First-principles data

Pt2ZrIn [No. 194] by DFT-r2SCAN -> density of states at the Fermi level with spin-orbit coupling 0.52 per eV per atom
Y3Cu2Au4 [No. 12] by DFT-r2SCAN -> real part of the dielectric constant at a wavelength of 633 nm -11, absorptive part ε_2 of the complex permittivity for 633 nm light 10
ordered Hg0.5Cd0.5Te0.5S0.5 [No. 160] by DFT-HSE06 -> calculated smallest direct gap 0.31 eV, calculated E_gap with SO coupling 0.00 eV
IrPtZn2 [P4/mmm] by DFT-r2SCAN -> formation enthalpy -0.4 eV per atom